CH3CO adsorbed on CO-precovered Ir(111) with 7.8 CO per nm², 1.03 nm² cell
functional: rev-vdW-DF2
remark: the layer rearranges into a higher form than its reference, and a lower one may exist
shortest bond from adsorbate C to surface Ir: 1.98 Å
shortest bond from adsorbate O to surface Ir: 2.16 Å
longest C-H bond length within the adsorbate: 1.10 Å
C-C bond length within the adsorbate: 1.50 Å
C-O bond length within the adsorbate: 1.27 Å